{"compound": "C3H7SbO2", "space_group": "#2", "method": "r²SCAN+D3(BJ)", "calculated minimum vertical band gap [eV]": 4.008}
{"compound": "Y3CoZn2", "space_group": "#123", "system": "2 GPa", "method": "SevenNet-0 (machine-learned potential)", "mean atomic volume [Å³ per atom]": 21}